First-principles data

Crystal  Space group  Functional  Volume [Å³ per atom]
Nb3Mo3PbGe  R3, #146  MACE-MPA-0 (machine-learned potential)  17.3
Mg4Zr4Pd3AuIn4  P-43m, #215  PET-OMat-S (machine-learned potential)  19.9
RuRh4Ni  Pm, #6  DFT-PBEsol  13.1
ZrNbCGe  P-3m1, #164  PET-OMat-S (machine-learned potential)  15.5
ScBiS3  P2_1/m, #11  PET-OMat-S (machine-learned potential)  26.0
Hf3TiBi4  Pmmn, #59  r²SCAN+D3(BJ)  26.0
TaNbSe8  P422, #89  DFT-PBEsol  22.0
Cd2Hg2S3Se  Pm  SevenNet-l3i5 (machine-learned potential)  27.6